DFT results

ordered W0.5Mo0.5Co3 in P-6m2, no. 187, at a pressure of 5 GPa by GGA-PBE → relative volume change -1.765 %
Ba2SrO3 in P-3m1, no. 164, at a pressure of 3 GPa by GGA-PBE → relative volume change -3.726 %
Sr2GeMnO6 in P-3m1, no. 164, at a pressure of 3 GPa by GGA-PBEsol (remark: not the ground state) → relative volume change -2.974 %
YGe2SbTe5 in P3m1, no. 156, at a pressure of 1 GPa by rev-vdW-DF2 → relative volume change -2.260 %